DFT results

Q: What does DFT-r2SCAN give for a (1 0 0) slab of zinc silicate phase III (terminated by Zn2O2 over O)?
A: The filled surface states above valence top is 0.43 eV and the tensile surface stress averaged over directions is -0.7 N/m.